* CP$_{3}$Zr$_{5}$ [No. 193]: r2SCAN (remark: metallic, and in good metals electrons carry most of the heat) bulk over shear modulus 1.67, longitudinal sound speed 6.74 km/s, transverse sound speed 3.89 km/s, mean sound speed 4.32 km/s, Debye temperature 506 K, minimum lattice thermal conductivity 1.3 W/(m K)